Calculated properties

[r2SCAN with HSE06 band edges] HfZrO4 (P2_1, no. 4), Ta_Zr, an ordered alloy (remark: this method missed its lab check): lowest stable charge state = -3 e
[DD-RSH-CAM] 1T-HfS2, Li_Hf (remark: a further charge may be stable): lowest stable charge state = -3 e
[r2SCAN with HSE06 band edges] ferroelectric LiTaO3, Nb_Ta (remark: a further charge may be stable): lowest stable charge state = -1 e
[HSE06 hybrid DFT] cubic Sc2O3 (Ia-3), Ru on Sc's site, on the 8a site with 6 O neighbours at a mean 2.12 Å (remark: a charge may not be stable): lowest stable charge state = -3 e
[HSE06 hybrid DFT] orthorhombic PbZrO3, N_i (remark: a lower state may be missing; the guest may have taken a host atom's site; a further charge may be stable; this method missed its lab check): lowest stable charge state = -3 e
[DD-RSH-CAM] InAl3As4 (P-43m), Zr on In's site, an ordered alloy (remark: a lower state may be missing; a charge may not be stable; a further charge may be stable; this method missed its lab check): lowest stable charge state = -1 e
[HSE06 hybrid DFT] rhombohedral YOF, Ir_Y (remark: a further charge may be stable): lowest stable charge state = -2 e
[DD-RSH-CAM] zircon-type ZrSiO4, Ta_Si (remark: a charge may not be stable; the carriers may be the host's own; a further charge may be stable; this method missed its lab check): lowest stable charge state = -5 e
[HSE06 hybrid DFT] molybdite (MoO3), Cu_i (remark: a lower state may be missing; a further charge may be stable; this method missed its lab check): lowest stable charge state = 0.00 e
[HSE06 hybrid DFT] orthorhombic Si2CN4 (Aea2, no. 41), Ta_Si (remark: the carriers may be the host's own; a charge may not be stable; a further charge may be stable; this method missed its lab check): lowest stable charge state = -2 e
[HSE06 hybrid DFT] tetragonal MgZnSe2 (P-4m2, no. 115), Ir_Zn, an ordered alloy: lowest stable charge state = -1 e
[DD-RSH-CAM] ZnTe (F-43m), Bi on Zn's site (remark: a charge may not be stable; a further charge may be stable): lowest stable charge state = -3 e